First-principles data

r2SCAN predicts that HfPd6Ga (P4/mmm) has a reflectance at 450 nm of 62 %, a reflectance at 550 nm of 57 %, a reflectance at 633 nm of 59 % and a reflectance at 650 nm of 58 %.

r2SCAN gives CaNpP2 (R-3m) a density of states at the Fermi energy of 0.30 per eV per atom.

r2SCAN predicts that Ir2KF11 (I4/mcm) has an average Bader volume of K of 20.1 Å³, an average Bader volume of Ir of 11.0 Å³ and an average Bader volume of F of 15.3 Å³.

r2SCAN+rVV10 gives Y4PTe3 (Cmmm) an average imaginary part of the interband relative permittivity (800–2500 nm) of 15.